Task: estimate the transition-state theory on r²SCAN+rVV10 (no better than guessing on published processes) result for the initial uptake of tricarbonyl(trimethylenemethane)ruthenium after the inhibitor butanal (100 Pa; a full layer wherever it stays) on pristine Ru(0001) against hydroxylated m-ZrO$_{2}$(-111) carrying 4.5 μ-OH per nm² (precursor at 10 Pa) (remark: this method missed its lab check on sticking probabilities; first steps on ideal surfaces, not a film's selectivity; the limits are for a further step that takes 1 s or no time; this approach missed its lab check on selectivity; uptake on Ru(0001) may be too high; uptake on ZrO2 is rough).
Answer: lower limit of log10 of the uptake-rate ratio Ru(0001)/ZrO$_{2}$ at 150 °C 6.2, lower limit of log10 of the uptake-rate ratio Ru(0001)/ZrO$_{2}$ at 250 °C -4.3, lower limit of log10 of the uptake-rate ratio Ru(0001)/ZrO$_{2}$ at 350 °C -3.6, upper limit of log10 of the uptake rate on Ru(0001) over that on ZrO$_{2}$ at 150 °C 12.0, upper limit of log10 of the uptake rate on Ru(0001) over that on ZrO$_{2}$ at 250 °C 2.4 and upper limit of log10 of the uptake rate on Ru(0001) over that on ZrO$_{2}$ at 350 °C 2.0